Computed values

Compound	Space group	Case	Functional	Remark	Result
AlH2F on the (110) surface of tungsten	-	-	detailed balance with unit sticking on r2SCAN+rVV10//rev-vdW-DF2	the same calculation in rev-vdW-DF2 missed its lab check on binding energies; some starts fell apart, so it may be short-lived	lg(k_des/s⁻¹) at T = 200 °C -23.1; lg(k_des/s⁻¹) at T = 300 °C -16.2; lg(k_des/s⁻¹) at T = 400 °C -11.4
adlayer of tmm on Ru(0001)	-	1.02 nm² cell, tmm: trimethylenemethane	rev-vdW-DF2	-	ΔEf per adsorbate at 1.0 nm^-2 vs. CH4(g) and H2(g), mean 2.09 eV; ΔEf per adsorbate at 2.0 nm^-2 vs. CH4(g) and H2(g), mean 2.26 eV; ΔEf per adsorbate at 2.9 nm^-2 vs. CH4(g) and H2(g), mean 2.34 eV; ΔEf per adsorbate at 3.9 nm^-2 vs. CH4(g) and H2(g), mean 2.57 eV
non-crystalline InGaZnO4 formed by cooling at 270 kelvin per picosecond	-	O atom (bonded to 2 In and 1 Ga; 3.84 Å from the defect) at an O vacancy holding one H (charge +1; as H on metal; the missing O was bonded to 2 In and 2 Zn; nearest metals In at 1.9 Å, In at 2.4 Å, Zn at 2.8 Å, Zn at 2.8 Å and Zn at 3.0 Å)	LAK on r2SCAN geometries	such values missed their lab check; a learned potential made the glass	¹⁷O C_Q 4.01 MHz
the second intermediate in the aqueous cleavage of the Zr-O bond of Zr(OH)3-OZr(OH)3 (a cluster model of ZrO2) by two HF	-	3 further explicit waters, etchant at 1 mol/L, its parts already together, a path on which the metal first binds the new group; at this point: with the bond whole and a new group other than water on the metal	B3LYP-D4/C-PCM	-	d(Zr–O) for the bond to the leaving group 2.169 angstrom
CO adsorbed on a-Si2N2O (1.7 NH2 nm⁻², 3.4 OH nm⁻², 3.4 NH nm⁻²)	-	coverage 0.85 per nm², intact	r2SCAN+rVV10	one small patch, and a learned potential made the glass; the surface is metastable, as it has a lower form; at best metastable, as a reacted form is lower in r2SCAN+rVV10	distortion energy of the surface on adsorption 0.00 eV; adsorbate preparation energy 0.00 eV; ΔE_int of the deformed adsorbate and slab -0.24 eV; adsorption energy contribution from nonlocal vdW correlation -0.12 eV; ΔZPE of adsorption 0.03 eV; top harmonic vibrational wavenumber of the adsorbate 2192 cm^-1
diamond-cubic Ge	Fd-3m	interstitial H next to interstitial O, at the measured lattice, charge +1, atom: O with 1 H at 0.98 Å and 2 Ge at 1.91 Å, part of the defect	HSE06 ΔSCF on r2SCAN geometries	such values missed their lab check; one k-point can split like atoms by about 0.3 eV	O 1s core-level binding energy shift relative to interstitial O in charge state 0 2.92 eV
amorphous ternary oxide containing gallium and zinc in a mole ratio of 5 to 1	-	O atom (neighbours Ga at 1.84 Å (which has 5 O), Zn at 1.89 Å (4 O), Zn at 1.90 Å (3 O); 2.58 Å from the defect) at an O vacancy holding two H (charge +1; as two H on metals; the missing O was bonded to 2 Ga and 2 Zn; nearest metals Ga at 2.0 Å, Zn at 2.0 Å, Zn at 2.3 Å, Ga at 2.4 Å and Ga at 3.3 Å)	LAK on r2SCAN geometries	a learned potential made the glass; this form is never the stable one in HSE06	s-projected atomic spin population (PAW sphere) 0.003 electrons; spin-up minus spin-down p occupancy of the atom's PAW sphere 0.082 electrons
cubic Ir	#225	substitutional-interstitial Al-H pair (Al on the Ir site), 108-site supercell, 2.14 Å apart, sharing 4 host neighbours, H beside 5 Ir	PBEsol on rescaled r2SCAN geometries	not checked against measurements	Eb (positive if bound) 0.023 eV
Si_Ru in a-Ru70Ta30	-	mean over sites	PBEsol on r2SCAN geometries	not checked against measurements; a learned potential made the glass; sites were chosen for an easy hop of the host's atom	binding energy to a neighboring Ru vacancy (positive = attractive) 0.14 eV; energy barrier for hopping into an adjacent Ru vacancy 0.33 eV
cubic TiN	#225	unsupported nanowire of diameter 0.83 nm with its axis along [100], made, 24 atoms per repeat, as Ti12N12	r²SCAN	-	fraction of bulk bonds broken in the ideal cut (bond cutoff 2.54 Å) 19 %; fraction of atoms with CN < CN_bulk in the ideal bulk-truncated structure 83 %
the gas-phase reaction cyclo[CH2CH2CH2CH2CH2CH2CHCH] → cyclo[CH2CH2CH2CH2CHCHCHCH] + H2	-	-	CCSD(T)//PBE0-D3(BJ)	the same calculation in ωB97M-V missed its lab check on main-group barriers	activation enthalpy at 298 K (one step) 272.4 kJ/mol
a-Si3N4 surface bearing 4.3 NH2 groups and 4.3 NH groups per nm²	-	reaction N-H* + MoF6 → N-MoF5* + HF at a full inhibitor layer of acetic acid (bound by AcOH + NH2* → C2H3O2* + NH3; 4.3 per nm²), less one molecule per cell,, 1.16 nm² cell, gas at 10 Pa	transition-state theory on HSE06-D3(BJ)//r2SCAN+rVV10	not checked against measurements; its edge-sharing tetrahedra may be unusually reactive; one patch of a glass that a learned potential made; the slab has a lower form; with estimated vibrations	log10 of net reaction events per site per second at 250 °C, disregarding competing reactions -5.0; log10 of net reaction events per site per second at 400 °C, disregarding competing reactions -4.0; log10 of net reaction events per site per second at 550 °C, disregarding competing reactions -3.2
amorphous SiO2 with 4.1 OH per nm²	-	etch step (*O)SiF3 + CF2(g) → SiF3-CF2-*O (CF2 inserting into the Si-O back bond; once the site has reacted with 2 HF), at a site where one Si atom starts bonded to F at 1.56, F at 1.57, F at 1.57, O at 1.60 Å, 1.45 nm² cell	ωB97M-V//r2SCAN+rVV10	not checked against measurements; one patch of a glass that a learned potential made; one site of one small amorphous model; the surface is metastable, as it has a lower form	ΔE_ads before reaction (negative if bound) -0.39 eV; product energy with respect to the separated reactants -0.66 eV; reaction energy from the separated reactants to the product, at the best site found -0.76 eV
B3 AlAs	-	carbon substituting for arsenic, with the pure elements as reservoirs	HSE06	not checked against measurements	formation energy (EF = Eg/2) 2.11 eV; stable charge state q at midgap EF -1 e; formation energy at the VBM for charge state -1 3.15 eV
ZrCp(NMe2)3 adsorbed on bare Ni(111)	-	coverage 1.20 per nm², intact	vdW-DF2	the same calculation in r2SCAN+rVV10 missed its lab check	binding energy to the surface (negative if bound) -0.94 eV
amorphous indium gallium zinc oxide with an atomic ratio of In:Ga:Zn = 2:1:1	-	O atom (neighbours Ga at 1.80 Å (which has 4 O), Ga at 1.81 Å (4 O), In at 2.60 Å (6 O)), defect-free, quenched sample 2	HSE06 ΔSCF on r2SCAN geometries	not checked against measurements; a learned potential made the glass	ΔBE(O 1s) relative to the O mean in the defect-free film 0.07 eV
bare Cu(111)	-	inhibitor layer of bis(dimethylamino)dimethylsilane (bound by SiMe2(NMe2)2 → SiC6H17N2* + ½ H2), 1.48 nm² cell, 0.7 molecules per nm²	r2SCAN+rVV10	this layer may not form	electron work function 3.60 eV
bare Si(001)-2×1 surface	-	reaction AsH3(g) → AsH2* + H* (dissociative adsorption) at facing atoms of two dimer rows (bare Si and bare Si), 2.36 nm² cell	RPBE//r2SCAN+rVV10	not checked against measurements	adsorption energy of the reactant before it reacts (negative values mean binding) -0.43 eV
β-ZrF4(100) with one extra ZrF4 unit	-	reaction Zr* + 4 F* + SiCl4(g) → ZrF3Cl(g) + SiFCl3(g) at the added Zr atom (originally bonded to 6 F), 1.54 nm² cell	rev-vdW-DF2//r2SCAN+rVV10	r2SCAN+rVV10 missed its lab check on which materials etch	overall energy of reaction per atom etched 1.09 eV
the product complex of the gas-phase ligand exchange WOF4 + Zn(C2H5)2 → WO(C2H5)F3 + Zn(C2H5)F	-	singlet	ωB97X-D3(BJ)	-	tungsten–fluorine distance for the bond that the reaction cleaves 2.20 angstrom; W–F Mayer BO (bond cleaved in the reaction) 0.25; zinc–carbon distance for the bond that the reaction cleaves 4.62 angstrom; Zn–C Mayer BO (bond cleaved in the reaction) 0.00; r_W–C (bond formed during the reaction) 2.11 angstrom; Mayer bond order of the W–C bond formed in the reaction 1.06
GeS2 with an amorphous structure	-	one Ar atom, at one cell's lowest site, centred 3.35 Å from the nearest atom of the undisturbed glass, closest contact Ar to S 3.40 Å, at rest	r2SCAN+rVV10	a learned potential made the glass	atoms-in-molecules (AIM) charge on argon -0.02 e; largest single-atom displacement of the glass network 0.10 angstrom; deformation energy of the glass 0.01 eV
the gas-phase dissociative ionization e⁻ + TiF4(NHMe2) → TiF4⁺ + HNMe2 + 2 e⁻	-	-	r2SCAN-D4//ωB97X-D3(BJ)	not checked against measurements	thermodynamic energy threshold E_thr at 0 K 15.28 eV
clean (-111) face of HfO2 in the monoclinic phase	-	surface Hf atom (bonded to 5 O, and to F of the adsorbate; 1.1 Å below the adsorbate-free surface's top heavy atom) beside reacted F2 (split into 2 × F (on Hf)), coverage 0.76 per nm²	r2SCAN+rVV10	other products may be lower	smallest bond length d(Hf–O) 2.02 angstrom; longest Hf–O bond length 2.26 angstrom; surface–adsorbate Hf–F bond length 2.05 angstrom
beta-Ga2O3	#12	boron substituting for gallium, tetrahedral Ga site, neutral, B relaxed off the site, 1e20 defects/cm³	HSE06 (partly with r2SCAN force constants) + T-matrix and Boltzmann transport	the same calculation in r2SCAN missed its lab check	average inverse relaxation time for phonon-defect scattering at 1.5 THz 1.8 ns⁻¹; average inverse relaxation time for phonon-defect scattering at 2 THz 5.7 ns⁻¹; average inverse relaxation time for phonon-defect scattering at 3 THz 22 ns⁻¹; average inverse relaxation time for phonon-defect scattering at 4 THz 62 ns⁻¹; average inverse relaxation time for phonon-defect scattering at 6 THz 86 ns⁻¹